crystal	symmetry	system	theory	remark	result
NbMoSe4	P-3m1	-2% uniaxial strain along [11-20]	r2SCAN+D3(BJ)	-	mean density of states in a window of roughly ±0.4 eV centred on E$_F$ 0.381 states/eV per atom; strain energy per atom 4.465 meV/atom; applied uniaxial stress (σ > 0 for tension) -3.243 GPa
Y6AsBi3Sb2	C2	+1.5% uniaxial strain along [100]	TASK	-	mean density of states in a window of roughly ±0.4 eV centred on E$_F$ 0.074 states/eV per atom
BiC$_2$Pb$_3$Y$_8$	Amm2	-0.8% biaxial strain in the (001) plane	HSE12s	-	mean density of states in a window of roughly ±0.4 eV centred on E$_F$ 0.418 states/eV per atom
Cu2CdSnSe4	Pmm2	-	vdW-DF-C09	-	mean density of states in a window of roughly ±0.4 eV centred on E$_F$ 0.185 states/eV per atom
TaSn3S3Se5	Pm	-	r2SCAN+rVV10	doubtful: the average over energy may be far from the value at the Fermi level itself, and can even change the other way	mean density of states in a window of roughly ±0.4 eV centred on E$_F$ 0.182 states/eV per atom
InSbTe3	Cm	-	vdW-DF-C09	-	mean density of states in a window of roughly ±0.4 eV centred on E$_F$ 0.199 states/eV per atom
CGe$_{13}$Si$_2$	P3m1	-1% biaxial strain in the (0001) plane	HSE06	-	mean density of states in a window of roughly ±0.4 eV centred on E$_F$ 0.037 states/eV per atom
Ag$_8$Al$_3$Ga$_3$	Pm	Pm order with 29% unlike pairs	HSE06	-	mean density of states in a window of roughly ±0.4 eV centred on E$_F$ 0.237 states/eV per atom
FeOPdTe	Pmmn	spins 90° spiral	PBEsol	-	mean density of states in a window of roughly ±0.4 eV centred on E$_F$ 0.874 states/eV per atom; largest single-site spin moment (m$_{max}$) 2.841 μB; total energy with respect to the ferromagnetically initialised state 139.3 meV per Fe atom
NbS$_2$	P-6m2	+3% shear strain between [11-20] and [1-100]	rev-vdW-DF2	-	mean density of states in a window of roughly ±0.4 eV centred on E$_F$ 0.706 states/eV per atom; strain energy per atom 3.101 meV/atom; shear stress τ 1.740 GPa
Bi$_6$Ce$_2$LaSn$_3$	C2/m	+1% uniaxial strain along [010]	HISS	-	mean density of states in a window of roughly ±0.4 eV centred on E$_F$ 0.699 states/eV per atom
Al$_2$CoIr$_2$Ti$_2$V	P-4m2	P-4m2 order with 100% unlike pairs	BEEF-vdW	-	mean density of states in a window of roughly ±0.4 eV centred on E$_F$ 0.451 states/eV per atom; degree of spin polarisation around E$_F$ -19.97 %; largest single-site spin moment (m$_{max}$) 1.977 μB
NiO$_8$PdSi$_2$	Imm2	-	r2SCAN	doubtful: the average over energy may be far from the value at the Fermi level itself, and can even change the other way	mean density of states in a window of roughly ±0.4 eV centred on E$_F$ 0.188 states/eV per atom
BiCu$_5$O$_5$	C2/m	-	LDA	-	mean density of states in a window of roughly ±0.4 eV centred on E$_F$ 0.590 states/eV per atom
Ti2TaNbCo4Al4	Cm	+3% biaxial strain in the (001) plane, other dimensions held	optB88-vdW	-	mean density of states in a window of roughly ±0.4 eV centred on E$_F$ 0.817 states/eV per atom
Hf5Al4	P63/mcm	-	HSE06	-	mean density of states in a window of roughly ±0.4 eV centred on E$_F$ 0.601 states/eV per atom
Sb5Ga3As8	Pmm2	-	r2SCAN+D3(BJ)	-	mean density of states in a window of roughly ±0.4 eV centred on E$_F$ 0.367 states/eV per atom
Ca$_2$FeP$_2$Ru$_3$Si$_2$	C2	-	WC	-	mean density of states in a window of roughly ±0.4 eV centred on E$_F$ 0.523 states/eV per atom
MnSn$_6$	Cmcm	-	PBEsol	-	mean density of states in a window of roughly ±0.4 eV centred on E$_F$ 0.622 states/eV per atom; degree of spin polarisation around E$_F$ -14.75 %; largest single-site spin moment (m$_{max}$) 3.076 μB
Ni$_5$RuSi$_6$	Pmm2	-	HSE12s+SOC	-	mean density of states in a window of roughly ±0.4 eV centred on E$_F$ 0.192 states/eV per atom
C$_{18}$H$_{12}$CuS$_{12}$	P-1	+0.75% biaxial strain in the (010) plane	HSE06+D3(BJ)	-	mean density of states in a window of roughly ±0.4 eV centred on E$_F$ 0.109 states/eV per atom; strain energy per atom 0.153 meV/atom; average in-plane stress (tensile positive) 0.249 GPa
Pt5Cu7	Cm	-	PBEsol	-	mean density of states in a window of roughly ±0.4 eV centred on E$_F$ 0.633 states/eV per atom
CFe$_2$Ga	P-6m2	-3% biaxial strain in the (10-10) plane	PBEsol	-	mean density of states in a window of roughly ±0.4 eV centred on E$_F$ 0.655 states/eV per atom; largest single-site spin moment (m$_{max}$) 1.152 μB; strain energy per atom 18.23 meV/atom; average in-plane stress (tensile positive) -10.23 GPa
Ag$_2$Al$_2$NiRhTi$_2$	P-4m2	-	HSE06	-	mean density of states in a window of roughly ±0.4 eV centred on E$_F$ 0.482 states/eV per atom